First-principles data

Hf2ZrInC (P4/mmm)
functional: r2SCAN
electronic density of states at the Fermi level N(E_F): 0.46 per eV per atom

V6RuRh (Cmmm)
functional: r2SCAN
electronic density of states at the Fermi level N(E_F): 0.75 per eV per atom

Th2CoAu (P21/m)
functional: r2SCAN
electronic density of states at the Fermi level N(E_F): 0.70 per eV per atom

Co5Zn2GeB2 (P4/mbm)
functional: r2SCAN
electronic density of states at the Fermi level N(E_F): 0.21 per eV per atom

Sr3PtGa2 (Pnma)
functional: r2SCAN
electronic density of states at the Fermi level N(E_F): 0.79 per eV per atom

Tm2Os3Ga10 (P4/mbm)
functional: r2SCAN
electronic density of states at the Fermi level N(E_F): 0.18 per eV per atom

Ba2FeAs2 (Ibam)
functional: r²SCAN+rVV10
electronic density of states at the Fermi level N(E_F): 0.077 per eV per atom

ZrPd5Au2 (Pbam)
functional: r2SCAN
electronic density of states at the Fermi level N(E_F): 0.29 per eV per atom

Sc2CoAl4Ge2 (I4/mmm)
functional: r2SCAN
electronic density of states at the Fermi level N(E_F): 0.22 per eV per atom

ZrMnSb2 (C2/m)
functional: r2SCAN
electronic density of states at the Fermi level N(E_F): 0.38 per eV per atom

SrAu6Sn2 (P4/mmm)
functional: r2SCAN
electronic density of states at the Fermi level N(E_F): 0.27 per eV per atom

Cu8Au2Si (C2/m)
functional: r2SCAN
electronic density of states at the Fermi level N(E_F): 0.31 per eV per atom

Y4ZnAl3 (P4/mmm)
functional: r2SCAN
electronic density of states at the Fermi level N(E_F): 0.42 per eV per atom

HfCrFe (Imma)
functional: r2SCAN
electronic density of states at the Fermi level N(E_F): 0.66 per eV per atom

ZrNiPtZn (I-4m2)
functional: r2SCAN
electronic density of states at the Fermi level N(E_F): 0.35 per eV per atom

LaMgAuGe2 (I-4m2)
functional: r2SCAN
electronic density of states at the Fermi level N(E_F): 0.52 per eV per atom